Simulation summary

Within r²SCAN+rVV10, hexagonal La2O3(0001), originally bare, with an adsorbed HCl density of 1.7 nm⁻² (surface unit cell of 1.20 nm²) (remark: from a provisional projection) is found to have a ⟨ICOHP⟩ of intact O–La back bonds, before modification, surface O sites taking up 1 added H of -4.56 eV and a bond-averaged ICOHP for intact back bonds from surface O with 1 added H to neighboring La, after modification of -2.59 eV.